r2SCAN+rVV10//rev-vdW-DF2 run on reaction Ru(cymene)(tmm)* → Ru(cymene)* + tmm* on Ru(0001) precovered with 10.1 H per nm², 1.59 nm² cell, cymene: p-cymene, tmm: trimethylenemethane (remark: the same calculation in rev-vdW-DF2 missed its lab check on clean surfaces' barriers; the search may have missed a lower arrangement of the layer; the path may rise further; only an estimate, as no saddle converged) finished: activation barrier from the adsorbed reactant = 0.10 eV
PBE0-D3(BJ)/SMD//B3LYP-D4 with no outer waters run on reaction [Mn(H2O)6]²⁺ + C2H8N2 ⇌ [Mn(C2H8N2)(H2O)4]²⁺ + 2 H2O in aqueous solution, ligand, in any protonation state: ethylenediamine (remark: the same calculation in ωB97M-V/SMD missed its lab check; the method's mean absolute error on like measurements is 8.8 log units) finished: log10 of the binding constant at 25 °C = 9.7
rev-vdW-DF2//r2SCAN+rVV10 run on monolayer MoS2, after replacing 5.7 S per nm² by 2 O each, 1.40 nm² cell (remark: a rebuilt layer, which a real surface needn't reach) finished: shift of the vacuum level from the unmodified surface (against the potential deep in the slab) = 1.69 eV
LAK run on Zr2Ni3Si4 (Cmce), r2SCAN structure, axes a < c < b finished: mean Fermi velocity = 4.06 ×10⁵ m/s
LDA run on a parallel bilayer of Bi2Se3 on InSe in AbbA CaBcA stacking, sites lettered from the bottom, anions in capitals, strained to a common lattice (remark: not checked against measurements) finished: valence band maximum relative to the vacuum above = -5.674 eV, conduction band minimum relative to the vacuum above = -5.075 eV
HSE06 run on A-La2O3, Ag atom occupying a La lattice site (Ag_La) finished: distance from the Ag atom to its nearest neighbour, O (charge +2) = 1.98 Å, displacement of the Ag atom from the lattice site (charge +2) = 1.02 Å, distance from the Ag atom to its nearest neighbour, O (charge 0) = 1.97 Å, displacement of the Ag atom from the lattice site (charge 0) = 1.03 Å, distance from the Ag atom to its nearest neighbour, O (charge -2) = 2.33 Å, displacement of the Ag atom from the lattice site (charge -2) = 0.31 Å
r2SCAN run on interstitial H at the coincidence interface of tetragonal MoSi2(110) with Ti(0001), one solute atom per 0.71 nm², matched at 4:9 surface cells, rotated by 0.1°, Ti strained by 2.8% and 2.5% (remark: this method missed its lab check; an idealized interface, with no sites tried inside the Ti; the conductor would break within itself first) finished: Rice-Wang change in the work of separation per solute atom (negative if embrittling) (solute on the MoSi2 fracture surface) = 0.41 eV, change in the work of separation per area (solute on the MoSi2 fracture surface) = 0.09 J/m²
DD-PBE0 run on interstitial O2 molecule in amorphous In-Ga-Zn oxide (In:Ga:Zn = 1:2:1), at a site beside a void where it rests at charge 0 as a triplet O2 molecule, with O bonded to no metal, and O bonded to Zn at 2.32 Å (remark: a learned potential made the glass; not checked against measurements, and a related check on crystals missed; one site in one model) finished: effective correlation energy U = 0.53 eV
PBE0-D3(BJ)//ωB97X-D3(BJ) run on gas-phase formation of NbH(CH3)3Cl and SiH3SiH2Cl from Nb(CH3)3Cl2 and Si2H6 via ligand exchange (remark: not checked against measurements) finished: reaction enthalpy at 298 K = 79.3 kJ/mol
ωB97M-V//ωB97X-D3(BJ) run on the gas-phase dissociation Ru(C2Me2)(CO)3⁻ → Ru(C2Me2)(CO)2⁻ + CO, C2Me2: 2-butyne (remark: not checked against measurements) finished: dissociation energy at 0 K = 1.19 eV
r2SCAN+rVV10//rev-vdW-DF2 run on reaction Ti(N(CH3)2)2Cl2* + H* → Ti(N(CH3)2)2Cl* + HCl* on Si-terminated C54-TiSi2(111) (remark: this method puts whole depositions too far uphill) finished: reaction energy (each species adsorbed separately) = 1.69 eV
HSE06 run on O vacancy in the vicinity of the a-InGaZnO4/a-Al2O3 interface, 2.0 Å into the amorphous Al2O3 from interface 1, at a site bonded to 2 Al + 1 In (remark: one site in one model; shallow levels aren't counted; a lower structure may be missing) finished: stable charge across the gap of amorphous InGaZnO4 = 2 e
r2SCAN run on alpha-quartz SiO2, Pt interstitial defect (Pt_i), net spin 1 μB at charge -1 and 0 μB at charge -2, in a metastable form at charge -2 (remark: one charge is never the lowest (negative U); such barriers missed their lab check, and real ones can be far lower) finished: classical capture barrier from the configuration-coordinate curves (electron capture at charge -1) = 0.03 eV, Marcus capture barrier (electron capture at charge -1) = 0.00 eV, Marcus capture barrier (hole capture at charge -2) = 2.28 eV
r2SCAN+rVV10//rev-vdW-DF2 run on reaction ScCp2Cl* → ScCp2* + Cl* on Al/Sc-terminated Al3Sc(111) (remark: this method puts whole depositions too far uphill) finished: reaction energy (each species adsorbed separately) = 0.01 eV
LDA run on perovskite-phase SrCeO3, stress-free, space group Pnma, pseudocubic axes a ≤ b ≤ c (remark: this method missed its lab check) finished: lattice constant a = 4.232 Å, lattice constant b = 4.245 Å, lattice constant c = 4.245 Å, volume per formula unit = 76.24 Å³
r2SCAN+rVV10 run on Ir self-adatom on Ir(111) with 25 at.% Ta in the outermost layer (remark: the program warned about an electronic state; the added element's arrangement is assumed) finished: distance to the nearest Ta atom (at its lowest site) = 2.41 Å, height above the clean surface's outermost atom (at its lowest site) = 1.84 Å, Bader charge (at its lowest site) = -0.39 e, magnitude of its Hirshfeld spin moment (at its lowest site) = 0.27 μB